Calculated properties

compound; space group; case; functional; remark; result
tetragonal Au₂CoSn; P4/mmm; -; PBEsol+DMFT; -; "largest screened d-shell local moment in the paramagnetic phase 1.572 μ_B; largest unscreened (instantaneous) d-shell local moment 1.806 μ_B"
Co4Ni3Cu; P2/m; -1% uniaxial strain along [010]; PBEsol+DMFT; -; "largest screened d-shell local moment in the paramagnetic phase 0.986 μ_B; largest unscreened (instantaneous) d-shell local moment 1.650 μ_B; quasiparticle mass enhancement 2.367"
tetragonal PdTl₂Br₄Cl₂; I4/mmm; -; PBEsol+DMFT; -; "largest screened d-shell local moment in the paramagnetic phase 0.000 μ_B; largest unscreened (instantaneous) d-shell local moment 1.023 μ_B"
tetragonal Y₃ZrIr₂Rh₂; P4mm; -; PBEsol+DMFT; -; "largest screened d-shell local moment in the paramagnetic phase 0.073 μ_B; largest unscreened (instantaneous) d-shell local moment 1.204 μ_B; quasiparticle mass enhancement 1.041"
tetragonal MgRuCo₂C; P4/mmm; +3% biaxial strain in the (001) plane, other dimensions held; PBEsol+DMFT; -; "largest screened d-shell local moment in the paramagnetic phase 0.703 μ_B; largest unscreened (instantaneous) d-shell local moment 1.526 μ_B; quasiparticle mass enhancement 2.299"
tetragonal LuCuCoP₂; I4̄m2; -; PBEsol+DMFT; -; "largest screened d-shell local moment in the paramagnetic phase 0.109 μ_B; largest unscreened (instantaneous) d-shell local moment 1.321 μ_B; quasiparticle mass enhancement 1.182"
tetragonal Ti₈CoPd₃; P4/mmm; +1% biaxial strain in the (110) plane; PBEsol+DMFT; -; "largest screened d-shell local moment in the paramagnetic phase 0.350 μ_B; largest unscreened (instantaneous) d-shell local moment 1.667 μ_B; quasiparticle mass enhancement 1.266"
ScMnPd4; F-43m; -; PBEsol+DMFT; -; "largest screened d-shell local moment in the paramagnetic phase 4.102 μ_B; largest unscreened (instantaneous) d-shell local moment 4.160 μ_B"
cubic TiP; Fm3̄m; -; PBEsol+DMFT; -; "largest screened d-shell local moment in the paramagnetic phase 0.129 μ_B; largest unscreened (instantaneous) d-shell local moment 1.606 μ_B; quasiparticle mass enhancement 1.175"
Mg2Sc3MnS8; R-3m; at 1 GPa; PBEsol+DMFT; -; "largest screened d-shell local moment in the paramagnetic phase 3.807 μ_B; largest unscreened (instantaneous) d-shell local moment 3.949 μ_B"
tetragonal Ba₂CoF₆; I4/mmm; -; PBEsol+DMFT; -; "largest screened d-shell local moment in the paramagnetic phase 2.919 μ_B; largest unscreened (instantaneous) d-shell local moment 2.932 μ_B"
tetragonal TiNi₆Ga; P4/mmm; -; PBEsol+DMFT; -; "largest screened d-shell local moment in the paramagnetic phase 0.130 μ_B; largest unscreened (instantaneous) d-shell local moment 1.603 μ_B; quasiparticle mass enhancement 1.548"
orthorhombic TaMnIr₂; Pmmm; at 8 GPa; PBEsol+DMFT; not the ground state; "largest screened d-shell local moment in the paramagnetic phase 1.819 μ_B; largest unscreened (instantaneous) d-shell local moment 2.563 μ_B"
tetragonal Ni₉ZnSi₂; P4/mmm; -; PBEsol+DMFT; -; "largest screened d-shell local moment in the paramagnetic phase 0.200 μ_B; largest unscreened (instantaneous) d-shell local moment 1.004 μ_B; quasiparticle mass enhancement 1.611"
ZrMnO4; P21/c; on the lattice of TiMnO4; PBEsol+DMFT; -; "largest screened d-shell local moment in the paramagnetic phase 2.877 μ_B; largest unscreened (instantaneous) d-shell local moment 3.086 μ_B"
rhombohedral PtRu; R3̄m; -; PBEsol+DMFT; -; "largest screened d-shell local moment in the paramagnetic phase 0.241 μ_B; largest unscreened (instantaneous) d-shell local moment 1.619 μ_B; quasiparticle mass enhancement 1.179"
monoclinic MoV₂Te₄; C2/m; -; PBEsol+DMFT; -; "largest screened d-shell local moment in the paramagnetic phase 1.954 μ_B; largest unscreened (instantaneous) d-shell local moment 2.556 μ_B"
CrAg3S4; P-43m; -; PBEsol+DMFT; -; "largest screened d-shell local moment in the paramagnetic phase 1.319 μ_B; largest unscreened (instantaneous) d-shell local moment 2.220 μ_B; quasiparticle mass enhancement 2.227"
trigonal RbCrSe₂O₈; P3̄; -; PBEsol+DMFT; -; "largest screened d-shell local moment in the paramagnetic phase 2.919 μ_B; largest unscreened (instantaneous) d-shell local moment 3.058 μ_B"
triclinic Fe₃As₂O₈; P1̄; -; PBEsol+DMFT; -; "largest screened d-shell local moment in the paramagnetic phase 3.870 μ_B; largest unscreened (instantaneous) d-shell local moment 3.888 μ_B"
tetragonal Fe₄Ir; I4/m; -; PBEsol+DMFT; -; "largest screened d-shell local moment in the paramagnetic phase 1.974 μ_B; largest unscreened (instantaneous) d-shell local moment 2.446 μ_B"
C11b Cr2Al; I4/mmm; at 4 GPa; PBEsol+DMFT; -; "largest screened d-shell local moment in the paramagnetic phase 0.263 μ_B; largest unscreened (instantaneous) d-shell local moment 1.937 μ_B; quasiparticle mass enhancement 1.316"
tetragonal MnCo₄Al₅; P4/mmm; -; PBEsol+DMFT; -; "largest screened d-shell local moment in the paramagnetic phase 1.996 μ_B; largest unscreened (instantaneous) d-shell local moment 2.595 μ_B"
monoclinic MnRh₂Se₄; C2/m; -; PBEsol+DMFT; -; "largest screened d-shell local moment in the paramagnetic phase 4.249 μ_B; largest unscreened (instantaneous) d-shell local moment 4.316 μ_B"
monoclinic Fe₂PdPtTe₈; C2/m; -; PBEsol+DMFT; -; "largest screened d-shell local moment in the paramagnetic phase 0.749 μ_B; largest unscreened (instantaneous) d-shell local moment 1.757 μ_B; quasiparticle mass enhancement 1.564"
cubic LuCo; Pm3̄m; -; PBEsol+DMFT; -; "largest screened d-shell local moment in the paramagnetic phase 0.297 μ_B; largest unscreened (instantaneous) d-shell local moment 1.422 μ_B; quasiparticle mass enhancement 1.635"
tetragonal FeTi₂Si₂; P4/mbm; -; PBEsol+DMFT; -; "largest screened d-shell local moment in the paramagnetic phase 0.731 μ_B; largest unscreened (instantaneous) d-shell local moment 1.817 μ_B; quasiparticle mass enhancement 1.916"
Mn2ClI5; Amm2; -; PBEsol+DMFT; -; "largest screened d-shell local moment in the paramagnetic phase 4.339 μ_B; largest unscreened (instantaneous) d-shell local moment 4.427 μ_B"
TiRhCoSn; R3m; -; PBEsol+DMFT; -; "largest screened d-shell local moment in the paramagnetic phase 1.044 μ_B; largest unscreened (instantaneous) d-shell local moment 1.581 μ_B"
hexagonal FeCo₄Pt; P6/mmm; +4.5% shear strain between [0001] and [11-20]; PBEsol+DMFT; -; "largest screened d-shell local moment in the paramagnetic phase 2.373 μ_B; largest unscreened (instantaneous) d-shell local moment 2.681 μ_B"
CrFCl2; Immm; -; PBEsol+DMFT; -; "largest screened d-shell local moment in the paramagnetic phase 3.009 μ_B; largest unscreened (instantaneous) d-shell local moment 3.146 μ_B"
tetragonal VSn₄; I4̄2m; +1% uniaxial strain along [100]; PBEsol+DMFT; -; "largest screened d-shell local moment in the paramagnetic phase 0.900 μ_B; largest unscreened (instantaneous) d-shell local moment 2.132 μ_B; quasiparticle mass enhancement 1.639"